Calculated properties

| Compound | Space group | Case | Theory | Remark | Result |
|---|---|---|---|---|---|
| ilmenite-type ZnGeO3 | R-3 | - | PET-MAD-S 1.6 (machine-learned potential) | - | directionally averaged lattice thermal conductivity κ$_{L}$ at 300 K 9.198 W/(m·K); in-plane (⊥ c) lattice thermal conductivity at 300 K 10.20 W/(m·K); κ$_{ph}$ ∥ c at 300 K 7.202 W/(m·K); mean κ$_{lat}$ of the monoisotopic crystal at T = 300 K 9.397 W/(m·K) |
| TaCuAl | Imma, orthorhombic | - | GGA-PBEsol | - | DOS within ~0.2 eV of E$_{F}$ 0.517 states/eV per atom; shear modulus (VRH average) 115.2 GPa; aggregate Young's modulus Y (VRH) 286.0 GPa; unscreened plasma energy averaged over polarisation directions 3.591 eV; orientation-averaged ρλ product 15.69 10⁻¹⁶ Ω m²; ν$_{H}$ 0.241 |
| CaZnGe | F$\bar{4}$3m, cubic | - | vdW-DF | - | DOS within ~0.2 eV of E$_{F}$ 0.087 states/eV per atom |
| CaMgScWO$_{6}$ | Cm, monoclinic | - | r²SCAN | - | mass density 5.587 g/cm^3; nearest-neighbor distance averaged over all atoms 2.010 Å; lattice constant a 9.324 Å; length of lattice vector b 5.631 Å; c 5.356 Å; β (conventional cell) 124.6 ° |
| Hf$_{2}$AlSiGe | Cm, monoclinic | - | GGA-PBEsol | - | volume per atom 17 Å3/atom |
| Ti$_{5}$Ni$_{3}$ | P4/mmm, tetragonal | - | PET-OMat-S (machine-learned potential) | - | C$_{44}$ 68.13 GPa; ν$_{H}$ 0.348; v$_{L}$ (polycrystal) 5.742 km s⁻¹; polycrystalline shear wave velocity 2.769 km s⁻¹; Debye temperature Θ$_{D}$ from the average sound velocity 380.8 K |
| ZrPt$_{5}$Sb | P4/mmm, tetragonal | - | HSE | without LO-TO splitting | top zone-centre optical mode 216 cm⁻¹ |
| PbCl$_{2}$F | I4/mmm, tetragonal | - | vdW-DF3-opt2 | - | electron band mass 0.30 m₀ |
| Li2BaSe2 | P-3m1 | - | PBE0 | - | theoretical bandgap 4.2 eV |
| Sc2Pd3Sn2 | R3m | - | r²SCAN | - | volume per atom 19 Å3/atom |
| SrLi2 | P6/mmm | - | r²SCAN | - | DOS within ~0.2 eV of E$_{F}$ 0.670 states/eV per atom; ⟨v$_{F}$⟩ 5.908 10⁵ m/s; unscreened plasma energy averaged over polarisation directions 4.769 eV; intraband plasma frequency ω$_{p}$ (E ∥ ab) 5.042 eV; c-axis unscreened plasma energy 4.171 eV; orientation-averaged ρλ product 15.01 10⁻¹⁶ Ω m² |
| lithium orthoniobate | I4/mmm, tetragonal | at a pressure of 6 GPa | r²SCAN | - | relative change in volume ΔV/V$_{0}$ -4.828 % |
| NiSn | Cmcm | - | optB88-vdW | - | DOS within ~0.2 eV of E$_{F}$ 0.474 states/eV per atom; ⟨v$_{F}$⟩ 6.392 10⁵ m/s |
| SrB2C2 | I4/mcm | - | PET-OMAD-S (machine-learned potential) | - | shear modulus (VRH average) 94.00 GPa; aggregate Young's modulus Y (VRH) 228.3 GPa; C$_{11}$ 384.9 GPa; C$_{12}$ 178.8 GPa; C$_{13}$ 29.02 GPa; C$_{33}$ 151.8 GPa |
| AgZr$_{3}$ | I4/mmm, tetragonal | - | HSE | without LO-TO splitting | top zone-centre optical mode 190 cm⁻¹ |
| copper(II) molybdate-III | - | - | PET-OMat-S (machine-learned potential) | not the ground state; without LO-TO splitting | top zone-centre optical mode 803 cm⁻¹ |
| BaPt$_{2}$Cd | R$\bar{3}$m, rhombohedral | - | PET-OMat-S (machine-learned potential) | without LO-TO splitting | top zone-centre optical mode 178 cm⁻¹ |
| Zr$_{4}$AuGe | I422, tetragonal | - | GGA-PBEsol | without LO-TO splitting | top zone-centre optical mode 230 cm⁻¹ |
| InB$_{4}$PSbAs$_{3}$ | P1, triclinic | - | RPA@r2SCAN | - | ΔH$_{mix}$ relative to InB$_{4}$PSb$_{4}$ (I$\bar{4}$) and InB$_{4}$PAs$_{4}$ (I$\bar{4}$) 20.03 meV per atom |
| FePdPt$_{2}$ | P4/mmm, tetragonal | [110] axis strained by +1.5%, remaining dimensions unchanged | PET-OMat-S (machine-learned potential) | - | frequency of the lowest Γ-point optical mode (negative values denote imaginary frequencies) 98.65 cm⁻¹ |
| Zn2AgLi | Fm-3m, #225 | - | HSE | - | DOS within ~0.2 eV of E$_{F}$ 0.234 states/eV per atom; ⟨v$_{F}$⟩ 13.93 10⁵ m/s |
| NbW$_{2}$MoSi$_{8}$ | Cmmm, orthorhombic | - | MS0 | - | volume per atom 14 Å3/atom |
| Sc8Zr2ZnHg | I4/mmm | +1% uniaxial strain along [110] | r²SCAN | without LO-TO splitting | top zone-centre optical mode 221 cm⁻¹ |
| MgYAl$_{4}$ | Immm, orthorhombic | - | HSE | - | DOS within ~0.2 eV of E$_{F}$ 0.321 states/eV per atom |